| crystal | space group | case | method | remark | result |
|---|---|---|---|---|---|
| tetragonal (P42/nmc) Hf0.5Zr0.5O2 with Be on 3.12% of the cation sites and compensating vacancies on 1.56% of the O sites | - | clamped to the polar phase's (001) plane at -2% biaxial strain, in its own lowest orientation, one quasi-random Zr16Hf15BeO63 cell | r2SCAN | not checked against measurements; the tetragonal cell is distorted, and is tetragonal only on average | smallest pseudocubic lattice constant 4.948 Å; pseudocubic lattice parameter bpc, with apc ≤ bpc ≤ cpc 5.127 Å; pseudocubic long-axis length 5.156 Å |
| BaNb4O6 | #123 | r2SCAN-relaxed structure | LAK + Boltzmann transport with a constant mean free path | the same calculation in r2SCAN missed its lab check | normal Hall coefficient at 295 K (low field along a, negative for n-type conduction) -1.66 ×10⁻¹⁰ m³/C; 295 K low-field ordinary Hall coefficient (B along c, electrons negative, holes positive) -0.321 ×10⁻¹⁰ m³/C; directionally averaged low-field Hall coefficient R0 at T = 295 K -1.21 ×10⁻¹⁰ m³/C |
| NiF2 adsorbed on Ni-terminated δ-Ni2Si(100) (axes b < a < c) | - | - | rev-vdW-DF2 | this method missed its lab check; a pose with a barely broken bond is lower; some starts fell apart, so it may be short-lived | binding energy to the surface (negative if bound) -2.93 eV; E_f [reference phases: Ni(s), HF(g), H2(g)] -0.37 eV |
| SrAu2Ga2 | #129 | r2SCAN-relaxed structure | HSE06 | - | average carrier speed at the Fermi level 8.56 ×10⁵ m/s |
| 4H-carborundum | - | interstitial iron diffusion, path: the lowest for long-range travel within one plane, charge +2 | PBEsol | a change of spin could lower the barrier; a rival form or path lies close; the supercell may bias an open shell's anisotropy; not checked against measurements | dE_m/dε for in-plane biaxial strain, (001) plane (ε > 0 in tension) -141 meV/%; lowest (signed) strain coefficient of the migration energy among orientations, under uniaxial tension along [100] -116 meV/%; maximum strain derivative of the migration barrier over orientations, uniaxial stress along [100] (tensile strain positive) 7 meV/% |
| gas-phase EI fragmentation pathway BrO2 + e⁻ → BrO + O⁺ + 2e⁻ | - | - | PBE0-D3(BJ)//ωB97X-D3(BJ) | not checked against measurements | 0 K thermochemical limit for the reaction 15.88 eV |
| product complex of the gas-phase protolysis Mo(CH2CHCH2)Cp(CO)2 + CH3OH → Mo(CH3O)Cp(CO)2 + CH3CHCH2 | - | calculated as a singlet | ωB97X-D3(BJ) | - | entropy relative to the separated reactants at 298 K and 1 bar -163.2 J/(mol K); net Hirshfeld charge on the first reactant moiety 0.27 e |
| aqueous conversion of [Zn(HO2)3(H2O)2]⁻ (trigonal bipyramidal, singlet, ligand bound by 3 O, protonated at O ×3) to [Zn(HO2)2(H2O2)(OH)]⁻ (tetrahedral, singlet, ligand bound by 2 O and 1 OH, protonated at O ×3 and coordinated O) | - | balanced by liquid water; ligand, in any protonation state: peroxide | PBE0-D3(BJ)/SMD//B3LYP-D4 with no outer waters | not checked against measurements | standard-state Gibbs free energy change (25 °C) -10.1 kJ mol⁻¹ |